Simulation summary

LDA predicts that a (112̄0)-oriented surface of rhombohedral PtNi in R3̄m (8.0 Å film) has a mean NN distance of 2.497 Å, a height difference between the highest and lowest nuclei in the film of 6.584 Å and a minimum nearest-neighbour distance of 2.435 Å. PBE predicts that a (010)-oriented surface of orthorhombic Pt₂SiGe in Pmc2₁ (12.2 Å film) has a mean NN distance of 2.423 Å, a height difference between the highest and lowest nuclei in the film of 10.73 Å and a minimum nearest-neighbour distance of 2.344 Å. PBE gives a (100)-oriented surface of FeB-type TiSi (16.3 Å film) a mean NN distance of 2.472 Å, a height difference between the highest and lowest nuclei in the film of 14.70 Å and a minimum nearest-neighbour distance of 2.380 Å. r2SCAN gives a (100)-oriented surface of tetragonal Al₄ZnNi in I422 (15.1 Å film) a mean NN distance of 2.448 Å, a height difference between the highest and lowest nuclei in the film of 13.61 Å and a minimum nearest-neighbour distance of 2.359 Å. PBE gives a (101)-oriented surface of ThCr2Si2-type Fe₂BaAs₂ (11.3 Å film) (remark: doubtful) a mean NN distance of 2.502 Å, a height difference between the highest and lowest nuclei in the film of 10.22 Å and a minimum nearest-neighbour distance of 2.258 Å. PBEsol predicts that a (100)-oriented surface of monoclinic Co₄Fe in C2/m (10.7 Å film) has a mean NN distance of 2.401 Å, a height difference between the highest and lowest nuclei in the film of 9.689 Å and a minimum nearest-neighbour distance of 2.379 Å. PBE predicts that a (112̄0)-oriented surface of hexagonal WSiC₂ in P6₃mc (7.8 Å film) has a mean NN distance of 1.902 Å, a height difference between the highest and lowest nuclei in the film of 6.426 Å and a minimum nearest-neighbour distance of 1.810 Å. PBEsol predicts that a thin film exposing the (110) face of InAs (about 11 Å thick, with P for the outermost As) has a mean NN distance of 2.582 Å, a thickness between the outermost atoms of 8.829 Å and a shortest interatomic distance between a substituted site and the remainder of the film of 2.542 Å. PBE predicts that a (100)-oriented surface of monoclinic Ca₅Sr in C2/m (13.0 Å film) has a mean NN distance of 3.865 Å, a height difference between the highest and lowest nuclei in the film of 10.04 Å and a minimum nearest-neighbour distance of 3.828 Å. PBE gives a (001) film of In (about 13 Å thick, with Sb for the outermost In) a mean NN distance of 3.181 Å, a thickness between the outermost atoms of 10.79 Å and a shortest interatomic distance between a substituted site and the remainder of the film of 3.087 Å. PBE predicts that a (110)-oriented surface of fcc Co (10.0 Å film) has a mean NN distance of 2.406 Å, a height difference between the highest and lowest nuclei in the film of 8.463 Å and a minimum nearest-neighbour distance of 2.364 Å. r2SCAN predicts that a (112̄0)-oriented surface of trigonal GaInAs₂ in P3m1 (8.3 Å film) has a mean NN distance of 2.483 Å, a height difference between the highest and lowest nuclei in the film of 6.976 Å and a minimum nearest-neighbour distance of 2.410 Å. PBE gives a (112̄0)-oriented surface of hexagonal HfSi in P6₃/mmc (3.7 Å film) a mean NN distance of 2.634 Å, a height difference between the highest and lowest nuclei in the film of 2.212 Å and a minimum nearest-neighbour distance of 2.634 Å. PBEsol gives a (001)-oriented surface of monoclinic Al₃Y₂As₂ in C2/m (21.0 Å film) a mean NN distance of 2.727 Å, a height difference between the highest and lowest nuclei in the film of 19.17 Å and a minimum nearest-neighbour distance of 2.595 Å. PBE gives a (001)-oriented surface of cubic TlCl in Fm3̄m (6.5 Å film) a mean NN distance of 2.969 Å, a height difference between the highest and lowest nuclei in the film of 3.229 Å and a minimum nearest-neighbour distance of 2.969 Å. PBEsol gives the (11-20) surface of rhombohedral LaAlO3 in R-3c (8.0 Å film) a mean NN distance of 1.959 Å, a height difference between the highest and lowest nuclei in the film of 7.332 Å and a minimum nearest-neighbour distance of 1.818 Å.